Simulation summary

| Crystal | System | Theory | Remark | Principal ¹³⁹La hyperfine value (smallest in size) [MHz] | Principal ¹³⁹La hyperfine value (middle in size) [MHz] | Principal ¹³⁹La hyperfine value (largest in size) [MHz] |
|---|---|---|---|---|---|---|
| hexagonal lanthanum oxide | nitrogen–nitrogen defect pair (N_O–N_O), charge +2, spin 1, on the O site with 6 La at a mean 2.73 Å and the O site with 4 La at a mean 2.39 Å, about Cs symmetry, nucleus: La with 6 O at 2.31 to 2.75 Å and 1 N at 2.70 Å, 2.7 Å from the atom with the most spin | HSE | the isotropic part lacks core polarization | 24.3 | 24.5 | 45.7 |